ordered Si0.5Ge0.5 [#44], Ge_Si^{0}, 32-atom cell, Ge-rich growth conditions by PET-OMat-S (machine-learned potential) -> formation energy 0.19 eV
La5O9Y [#146], V_O^{0} (site 5 of 5), 30-atom supercell, referenced to the pure elements by PBEsol -> formation energy 6.59 eV
MgLa6Al [P4/mmm], neutral Mg vacancy, 32-atom cell, from the pure elements by PBEsol -> formation energy 1.70 eV
Al2GaSb3 [#156], V_Sb^{0} (next to 3 Al and 1 Ga), 24-atom supercell, referenced to the pure elements by PET-OMat-S (machine-learned potential) -> formation energy 3.01 eV
Na3LiAl4O8 [C2], neutral O vacancy (site 3 of 4), 32-atom cell, from the pure elements by r2SCAN -> formation energy 6.49 eV
Ga3Hf3Ti2 [#193], Ti_Ga^{0}, 32-atom supercell, referenced to the pure elements by SevenNet-l3i5 (machine-learned potential) -> formation energy 1.46 eV
Ba2NbO6Zr [#123], Nb_i^{0}, 30-atom supercell, referenced to the pure elements by SevenNet-0 (machine-learned potential) -> formation energy 6.39 eV
CNTi2 [#166], N_C^{0}, 28-atom supercell, referenced to the pure elements by PBE -> formation energy -1.68 eV
Hf2CoCu [P4/mmm], neutral Cu vacancy, 32-atom cell, from the pure elements by r2SCAN (remark: doubtful: it includes the strain energy of another functional's geometry) -> formation energy 0.85 eV
Fe2Ni [#139], V_Fe^{0}, biaxially strained by -0.5% in the (001) plane, supercell of 27 atoms, iron-rich by LDA -> formation energy 2.07 eV
sulvanite-type copper niobium sulfide, V_Nb^{0}, 32-atom supercell, referenced to the pure elements by r²SCAN+rVV10 (remark: doubtful: it includes the strain energy of another functional's geometry) -> formation energy 5.93 eV
MoSeTe3W [#156], V_Te^{0} (site 3 of 3), 24-atom supercell, referenced to the pure elements by PW91 (remark: doubtful: it includes the strain energy of another functional's geometry) -> formation energy 2.19 eV
F8Na3Zr [#63], V_Na^{0} (site 2 of 2), 24-atom supercell, referenced to the pure elements by SevenNet-l3i5 (machine-learned potential) -> formation energy 5.95 eV
TiTaN2 [P-3m1], neutral N vacancy, 36-atom cell, from the pure elements by LDA (remark: doubtful: it includes the strain energy of another functional's geometry) -> formation energy 4.76 eV
aluminum sulfide (Al2S3) [#167], Al_i^{0}, 30-atom cell, Al-rich growth conditions by optB86b-vdW (remark: doubtful: it includes the strain energy of another functional's geometry) -> formation energy 3.37 eV
SSb2SeTe [#160], Te_S^{0}, 35-atom supercell, referenced to the pure elements by PET-OMat-S+D3(BJ) (machine-learned potential) -> formation energy 0.76 eV